Simulation summary

At the HISS level, Ca2Pd2CoNiP4 (C222) shows a near-Fermi-level density of states (DOS, window half-width ≈ 0.2 eV) of 0.243 states/eV per atom, a spin polarization around the Fermi energy of -0.56 % and a max. atomic spin moment ms of 1.881 μB.
At the r2SCAN meta-GGA level, orthorhombic CuNiSc (Cmcm) shows a near-Fermi-level density of states (DOS, window half-width ≈ 0.2 eV) of 0.663 states/eV per atom, a free-carrier plasma energy averaged over all directions of 4.291 eV and a (ρλ)_avg over directions of 10.97 10⁻¹⁶ Ω m².
At the HSE06 hybrid DFT level, tetragonal MoTiZr₂N₄ (I4/mmm) shows a near-Fermi-level density of states (DOS, window half-width ≈ 0.2 eV) of 0.512 states/eV per atom.
At the DFT-LDA level, cubic Ir₇Mo (Fm-3m) shows a near-Fermi-level density of states (DOS, window half-width ≈ 0.2 eV) of 0.831 states/eV per atom.
At the r2SCAN meta-GGA level, tetragonal In₂AuSrGe (I4mm) (ε_[110] = +1%, uniaxial) shows a near-Fermi-level density of states (DOS, window half-width ≈ 0.2 eV) of 0.238 states/eV per atom, a strain-induced change in total energy of 0.570 meV atom⁻¹ and a σ (uniaxial, tension positive) of 0.740 GPa.
According to HSE06 hybrid DFT, cubic PtTiNb₆ (Pm-3) has a near-Fermi-level density of states (DOS, window half-width ≈ 0.2 eV) of 0.893 states/eV per atom.
According to HSE06 hybrid DFT, hexagonal BiAg₂Ni₃ (P-6m2) (fixed Ni₃In₂Bi cell) has a near-Fermi-level density of states (DOS, window half-width ≈ 0.2 eV) of 0.497 states/eV per atom.
According to DFT-LDA, orthorhombic AlV₆Ge (Amm2) has a near-Fermi-level density of states (DOS, window half-width ≈ 0.2 eV) of 0.787 states/eV per atom.